According to LDA, wurtzite GaN with Ca on 4.17% of the cation sites and Ge on 4.17% of the cation sites (stress-free, one quasi-random Ga44Ca2Ge2N48 cell) (remark: not checked against measurements) has an open-circuit longitudinal sound velocity along the c axis of 7.92 km s⁻¹.